First-principles data

the reaction Al(CH3CH(CH2)CH3)Cl2* → Al(CH3CH(CH2)CH3)Cl* + Cl* on Al/Sc-terminated Al3Sc(111) by RPBE//rev-vdW-DF2 => energy barrier for the surface reaction from the adsorbed initial state 0.08 eV, transition-state energy relative to the gas-phase reactant -0.54 eV